First-principles data

Hf2Ti2NbN5 in Cm; GGA-PBE; near-Fermi-level density of states (DOS, window half-width ≈ 0.2 eV) 0.313 states/eV per atom
NbV₂O₆ (niobium vanadium oxide) in P3̄m1, #164, on the lattice of NbZr2O6; PBE+U (remark: doubtful: the average over energy may be far from the value at the Fermi level itself, and can even change the other way); near-Fermi-level density of states (DOS, window half-width ≈ 0.2 eV) 0.462 states/eV per atom
NiSi (nickel silicide) in Pmmn, #59; LDA; near-Fermi-level density of states (DOS, window half-width ≈ 0.2 eV) 0.287 states/eV per atom; Fermi velocity averaged over the Fermi surface 5.789 10⁵ m/s
GeO₅W in Amm2, #38; GGA-PBEsol; near-Fermi-level density of states (DOS, window half-width ≈ 0.2 eV) 0.125 states/eV per atom
WTiO4 in I-4m2, +3% biaxial strain in the (001) plane; GGA-PBE; near-Fermi-level density of states (DOS, window half-width ≈ 0.2 eV) 0.461 states/eV per atom; energy difference ΔE with respect to the unstrained lattice 36.41 meV atom⁻¹; mean in-plane normal stress in the tension-positive convention 15.92 GPa
Ag; r²SCAN; near-Fermi-level density of states (DOS, window half-width ≈ 0.2 eV) 0.249 states/eV per atom; Fermi velocity averaged over the Fermi surface 15.01 10⁵ m/s
Mn2HgGe in Pmmm; GGA-PBE; near-Fermi-level density of states (DOS, window half-width ≈ 0.2 eV) 0.723 states/eV per atom; Fermi velocity averaged over the Fermi surface 2.911 10⁵ m/s; spin polarisation near the Fermi level -27.42 %; maximum local spin moment 2.971 μ_B
Cu2NiSn in Pm, +0.5% uniaxial strain along [100]; GGA-PBE; near-Fermi-level density of states (DOS, window half-width ≈ 0.2 eV) 0.489 states/eV per atom